cubic Ta6Ba4O19 (I23)
functional: r2SCAN, at 300 K with vibrations
mean atomic volume at T = 300 K (r²SCAN, lattice vibrations included): 15.51 Å^3/atom

CrTiO2N (Cc)
functional: r2SCAN, at 300 K with vibrations
mean atomic volume at T = 300 K (r²SCAN, lattice vibrations included): 10.11 Å^3/atom

tetragonal AlFeN2 (P-4m2)
functional: r2SCAN, at 300 K with vibrations
mean atomic volume at T = 300 K (r²SCAN, lattice vibrations included): 10.83 Å^3/atom

tetragonal IrCaSi3 (I4mm)
functional: r2SCAN, at 300 K with vibrations
mean atomic volume at T = 300 K (r²SCAN, lattice vibrations included): 17.50 Å^3/atom